Cs3KV4N8 (#115); OFR2; volume 17.7 Å³/atom